Simulation summary

1. Si(111), with one H on each top Si atom, etch step (*Si)2Si(OH)2 + OH(g) → (*Si)Si(OH)3 + *Si• (OH• breaking the Si-Si back bond; once the site has reacted with 1 H2O), 1.15 nm² cell: rev-vdW-DF2//r2SCAN+rVV10 (remark: not checked against measurements; its electronic state is in doubt) reaction energy (from the separated reactants to the product, at the best site found) -2.99 eV